DFT results

GaAl4N2P3 (I-4m2), (100) surface, 5.4 Å film by mBEEF -> electron affinity 4.8 eV
Cs3AuGe4 (Pmmn), (100) surface, 10.7 Å film by vdW-DF3-opt1 -> electron affinity 2.5 eV
pyrite-type ZnO2(001) slab, 7.3 Å film by DFT-PBEsol -> electron affinity 3.4 eV
monoclinic Tl4ZrTe4(110) slab (#12), 12.1 Å film by DFT-HSE06 -> electron affinity 3.5 eV
monoclinic ordered WSe0.5Te1.5 (#11), freestanding sheet, 1 layer by vdW-DF2 (remark: doubtful) -> electron affinity 4.3 eV
tetragonal KAgSe(100) slab (#129), 13.3 Å film by HSEsol -> electron affinity 2.8 eV
orthorhombic Ag2GeSTe2(010) slab (#36), 3.6 Å film by DFT-HSE06 -> electron affinity 3.5 eV
NiAs-type BaO(11-20) slab, 15.0 Å film by SCAN+rVV10 -> electron affinity 0.8 eV; vs measured: BaO (Fm-3m): electron affinity = 1 eV